First-principles data

| formula | case | theory | remark | result |
|---|---|---|---|---|
| methylated amorphous SiO2 as a model for SiOCH, with 2.8 Si–CH3 nm⁻² and 1.4 OH nm⁻² | reaction O-H* + Ru(dmbd)(CO)3 → O-Ru(CO)3(dmbd·H)* (Ru(dmbd)(CO)3 = tricarbonyl(2,3-dimethylbutadiene)ruthenium) at a full inhibitor layer of bis(dimethylamino)dimethylsilane (bound by SiMe2(NMe2)2 + H* → SiC4H12N* + C2H7N; 0.7 per nm²), A = 1.45 nm² per cell | HSE06-D3(BJ)//r²SCAN+rVV10 | not checked against measurements; one patch of a glass that a learned potential made; the slab may have a lower form | saddle-point energy relative to the isolated reactants 2.66 eV; activation energy from the adsorbed state 3.32 eV; TS energy on the inhibited surface relative to that on the uninhibited surface, each at its best site 2.14 eV; reaction energy from the separated reactants to the adsorbed products 1.96 eV |
| clean Ru(0001) surface | reaction Ru(tmm)(CO)3 → Ru(tmm)(CO)2* + CO* (Ru(tmm)(CO)3 = tricarbonyl(trimethylenemethane)ruthenium) at a full inhibitor layer of butanal (bound by butanal → C4H7O* + ½ H2; 3.8 per nm²), A = 1.57 nm² per cell | optB88-vdW//r²SCAN+rVV10 | not checked against measurements; the inhibitors move aside, over an unknown barrier; the top may be a constrained point on the way into the layer | saddle-point energy relative to the isolated reactants 1.17 eV; TS energy on the inhibited surface relative to that on the uninhibited surface, each at its best site 4.32 eV |